{"formula": "amorphous In-Ga-Zn oxide (In:Ga:Zn = 1:1:4)", "case": "Zn atom (bonded to 4 O; 2.45 Å from the defect) at interstitial H (charge -1; as H on metal; nearest metals Zn at 1.7 Å, In at 2.0 Å, Zn at 2.4 Å, Zn at 3.1 Å and Ga at 3.3 Å)", "xc": "r2SCAN", "remark": "not checked against measurements; a learned potential made the glass; usually not the lowest form at this charge; without the cell's charged background, about 0.2 eV higher per unit of positive charge; with the core hole its sign may differ", "Zn 1s XPS binding energy shift (initial-state approximation) referenced to the mean of all Zn sites in the defect-free film [eV]": 0.72, "initial-state ΔBE(Zn 1s) vs. the same atom without the defect [eV]": 0.22}
{"formula": "amorphous 5:1:6 indium-gallium-zinc oxide", "case": "Zn atom (bonded to 4 O; 3.85 Å from the defect) at an O vacancy holding one H (charge +1; as H on metal; the missing O was bonded to 1 In, 1 Ga and 1 Zn; nearest metals Ga at 1.8 Å, In at 2.0 Å, Zn at 2.8 Å, In at 3.4 Å and Zn at 3.7 Å)", "xc": "r2SCAN", "remark": "not checked against measurements; a learned potential made the glass; without the cell's charged background, about 0.2 eV higher per unit of positive charge; with the core hole its sign may differ", "Zn 1s XPS binding energy shift (initial-state approximation) referenced to the mean of all Zn sites in the defect-free film [eV]": -0.22, "initial-state ΔBE(Zn 1s) vs. the same atom without the defect [eV]": 0.09}
{"formula": "amorphous oxide of In and Zn in the atomic ratio 1:3", "case": "Zn atom (bonded to 4 O; 3.96 Å from the defect) at an O vacancy holding one H (charge -1; as H on metal; the missing O was bonded to 1 In and 3 Zn; nearest metals Zn at 1.5 Å, Zn at 1.8 Å, In at 2.0 Å, Zn at 2.5 Å and Zn at 3.1 Å)", "xc": "r2SCAN", "remark": "not checked against measurements; a learned potential made the glass; it may ionize in a larger cell; metals trap two of the electrons, and in HSE06 such forms are almost never as stable as charge +1; without the cell's charged background, about 0.2 eV higher per unit of positive charge; with the core hole its sign may differ", "Zn 1s XPS binding energy shift (initial-state approximation) referenced to the mean of all Zn sites in the defect-free film [eV]": 0.23, "initial-state ΔBE(Zn 1s) vs. the same atom without the defect [eV]": -0.07}
{"formula": "amorphous Ga-Zn oxide (Ga:Zn = 1:2)", "case": "Zn atom (bonded to 4 O; 3.54 Å from the defect) at interstitial H (charge -1; as H on metal; nearest metals Zn at 1.6 Å, Zn at 1.6 Å, Zn at 2.6 Å, Zn at 2.8 Å and Zn at 3.5 Å)", "xc": "r2SCAN", "remark": "not checked against measurements; a learned potential made the glass; usually not the lowest form at this charge; includes a lasting rearrangement of the glass; without the cell's charged background, about 0.2 eV higher per unit of positive charge; with the core hole its sign may differ", "Zn 1s XPS binding energy shift (initial-state approximation) referenced to the mean of all Zn sites in the defect-free film [eV]": -0.20, "initial-state ΔBE(Zn 1s) vs. the same atom without the defect [eV]": -0.15}